tetragonal TaNi7P2 [I4/mmm, No. 139] | r²SCAN | σ_abs/V for a small spherical nanoparticle in water at λ = 400–700 nm 13 μm²/μm³ | σ_abs/V for a small spherical nanoparticle in water at λ = 700–1350 nm 3.9 μm²/μm³
CrZn4 [I4/m] | r²SCAN | σ_abs/V for a small spherical nanoparticle in water at λ = 400–700 nm 14 μm²/μm³ | σ_abs/V for a small spherical nanoparticle in water at λ = 700–1350 nm 3.9 μm²/μm³
CuAu6Al [I4/mmm] | r²SCAN | σ_abs/V for a small spherical nanoparticle in water at λ = 400–700 nm 27 μm²/μm³ | σ_abs/V for a small spherical nanoparticle in water at λ = 700–1350 nm 1.6 μm²/μm³
orthorhombic Zr2B [Cmcm, No. 63] | r²SCAN | σ_abs/V for a small spherical nanoparticle in water at λ = 400–700 nm 17 μm²/μm³ | σ_abs/V for a small spherical nanoparticle in water at λ = 700–1350 nm 5.3 μm²/μm³
SrLaZn4 [Pmmm] | r²SCAN | σ_abs/V for a small spherical nanoparticle in water at λ = 400–700 nm 39 μm²/μm³ | σ_abs/V for a small spherical nanoparticle in water at λ = 700–1350 nm 4.3 μm²/μm³
tetragonal MnNi6As [P4/mmm, No. 123] | r²SCAN | σ_abs/V for a small spherical nanoparticle in water at λ = 400–700 nm 14 μm²/μm³ | σ_abs/V for a small spherical nanoparticle in water at λ = 700–1350 nm 3.6 μm²/μm³
monoclinic Zr4Ni2Ga5 [P2/m, No. 10] | r²SCAN | σ_abs/V for a small spherical nanoparticle in water at λ = 400–700 nm 12 μm²/μm³ | σ_abs/V for a small spherical nanoparticle in water at λ = 700–1350 nm 5.1 μm²/μm³
monoclinic Pt3Au5 [P2/m, No. 10] | r²SCAN | σ_abs/V for a small spherical nanoparticle in water at λ = 400–700 nm 21 μm²/μm³ | σ_abs/V for a small spherical nanoparticle in water at λ = 700–1350 nm 3.6 μm²/μm³
monoclinic PtSbTe4 [P2/m, No. 10] | r²SCAN+rVV10 | σ_abs/V for a small spherical nanoparticle in water at λ = 400–700 nm 13 μm²/μm³ | σ_abs/V for a small spherical nanoparticle in water at λ = 700–1350 nm 3.6 μm²/μm³
Ti4Ga3 [P6/mmm] | r²SCAN | σ_abs/V for a small spherical nanoparticle in water at λ = 400–700 nm 16 μm²/μm³ | σ_abs/V for a small spherical nanoparticle in water at λ = 700–1350 nm 4.9 μm²/μm³
Mg6Ag5Ga [Cmmm] | r²SCAN | σ_abs/V for a small spherical nanoparticle in water at λ = 400–700 nm 9.2 μm²/μm³ | σ_abs/V for a small spherical nanoparticle in water at λ = 700–1350 nm 2.6 μm²/μm³
β-ditantalum hydride [C222, No. 21] | r²SCAN | σ_abs/V for a small spherical nanoparticle in water at λ = 400–700 nm 13 μm²/μm³ | σ_abs/V for a small spherical nanoparticle in water at λ = 700–1350 nm 6.9 μm²/μm³
tetragonal La2Ni3As4 [P-4m2, No. 115] | r²SCAN | σ_abs/V for a small spherical nanoparticle in water at λ = 400–700 nm 17 μm²/μm³ | σ_abs/V for a small spherical nanoparticle in water at λ = 700–1350 nm 6.6 μm²/μm³
tetragonal ScMgCo4B4 [P4/mmm, No. 123] | r²SCAN | σ_abs/V for a small spherical nanoparticle in water at λ = 400–700 nm 15 μm²/μm³ | σ_abs/V for a small spherical nanoparticle in water at λ = 700–1350 nm 5.2 μm²/μm³
monoclinic Zr6P5 [C2/m, No. 12] | r²SCAN | σ_abs/V for a small spherical nanoparticle in water at λ = 400–700 nm 19 μm²/μm³ | σ_abs/V for a small spherical nanoparticle in water at λ = 700–1350 nm 4.3 μm²/μm³
monoclinic Ca2Ru2C3 [P21/c, No. 14] | r²SCAN | σ_abs/V for a small spherical nanoparticle in water at λ = 400–700 nm 15 μm²/μm³ | σ_abs/V for a small spherical nanoparticle in water at λ = 700–1350 nm 5.9 μm²/μm³
trigonal SrZn2Sb2 [P-3m1, No. 164] | r²SCAN+rVV10 | σ_abs/V for a small spherical nanoparticle in water at λ = 400–700 nm 5.6 μm²/μm³ | σ_abs/V for a small spherical nanoparticle in water at λ = 700–1350 nm 0.80 μm²/μm³
tetragonal LuCu2Si2 [I4/mmm, No. 139] | r²SCAN | σ_abs/V for a small spherical nanoparticle in water at λ = 400–700 nm 14 μm²/μm³ | σ_abs/V for a small spherical nanoparticle in water at λ = 700–1350 nm 6.3 μm²/μm³
orthorhombic SrMg2Zn3 [Cmcm, No. 63] | r²SCAN | σ_abs/V for a small spherical nanoparticle in water at λ = 400–700 nm 15 μm²/μm³ | σ_abs/V for a small spherical nanoparticle in water at λ = 700–1350 nm 3.9 μm²/μm³
monoclinic Sn6Te3Se2S [C2/m, No. 12] | r²SCAN+rVV10 | σ_abs/V for a small spherical nanoparticle in water at λ = 400–700 nm 8.4 μm²/μm³ | σ_abs/V for a small spherical nanoparticle in water at λ = 700–1350 nm 1.7 μm²/μm³
monoclinic Mg2AgAl2 [C2/m, No. 12] | r²SCAN | σ_abs/V for a small spherical nanoparticle in water at λ = 400–700 nm 6.6 μm²/μm³ | σ_abs/V for a small spherical nanoparticle in water at λ = 700–1350 nm 2.3 μm²/μm³
tetragonal Hf4NbC5 [I4/m, No. 87] | r²SCAN | σ_abs/V for a small spherical nanoparticle in water at λ = 400–700 nm 12 μm²/μm³ | σ_abs/V for a small spherical nanoparticle in water at λ = 700–1350 nm 9.4 μm²/μm³
La2Ni4AgAs3 [P-4m2] | r²SCAN | σ_abs/V for a small spherical nanoparticle in water at λ = 400–700 nm 18 μm²/μm³ | σ_abs/V for a small spherical nanoparticle in water at λ = 700–1350 nm 6.8 μm²/μm³
LaZn3 [Cmcm] | r²SCAN | σ_abs/V for a small spherical nanoparticle in water at λ = 400–700 nm 15 μm²/μm³ | σ_abs/V for a small spherical nanoparticle in water at λ = 700–1350 nm 4.5 μm²/μm³
Ca2InSn5 [Pbam] | r²SCAN | σ_abs/V for a small spherical nanoparticle in water at λ = 400–700 nm 8.9 μm²/μm³ | σ_abs/V for a small spherical nanoparticle in water at λ = 700–1350 nm 1.9 μm²/μm³
tetragonal Ru3AlSi2 [P4/mmm, No. 123] | r²SCAN | σ_abs/V for a small spherical nanoparticle in water at λ = 400–700 nm 9.8 μm²/μm³ | σ_abs/V for a small spherical nanoparticle in water at λ = 700–1350 nm 15 μm²/μm³
orthorhombic Pd5AuIn6 [Cmmm, No. 65] | r²SCAN | σ_abs/V for a small spherical nanoparticle in water at λ = 400–700 nm 24 μm²/μm³ | σ_abs/V for a small spherical nanoparticle in water at λ = 700–1350 nm 5.1 μm²/μm³
orthorhombic La2RhIrSn4 [Amm2, No. 38] | r²SCAN | σ_abs/V for a small spherical nanoparticle in water at λ = 400–700 nm 17 μm²/μm³ | σ_abs/V for a small spherical nanoparticle in water at λ = 700–1350 nm 8.2 μm²/μm³
rhombohedral Nd2Zn15Ge2 [R-3m, No. 166] | r²SCAN | σ_abs/V for a small spherical nanoparticle in water at λ = 400–700 nm 8.4 μm²/μm³ | σ_abs/V for a small spherical nanoparticle in water at λ = 700–1350 nm 3.8 μm²/μm³
tetragonal SrZrRh [P4/nmm, No. 129] | r²SCAN | σ_abs/V for a small spherical nanoparticle in water at λ = 400–700 nm 17 μm²/μm³ | σ_abs/V for a small spherical nanoparticle in water at λ = 700–1350 nm 6.5 μm²/μm³
tetragonal Ru2Be3 [P4/mbm, No. 127] | r²SCAN | σ_abs/V for a small spherical nanoparticle in water at λ = 400–700 nm 11 μm²/μm³ | σ_abs/V for a small spherical nanoparticle in water at λ = 700–1350 nm 3.2 μm²/μm³
orthorhombic La3Rh2Pd2Ge4 [Immm, No. 71] | r²SCAN | σ_abs/V for a small spherical nanoparticle in water at λ = 400–700 nm 17 μm²/μm³ | σ_abs/V for a small spherical nanoparticle in water at λ = 700–1350 nm 6.5 μm²/μm³